Formula; Space group; System; Method; Remark; Trajectory maximum of E_pot − E_pot(perfect crystal) [eV]
SiGe; F-43m; PKA on the Ge sublattice, single 18.8 eV recoil along [0.17 -1 0.01] in a 144-atom cell at 0 K, 4-fold Si coordination, launched 48° from the vector to a bonded neighbour, initial line of flight passing 1.6 Å from the Si atom 4.3 Å ahead; r²SCAN; not checked against measurements; 15.21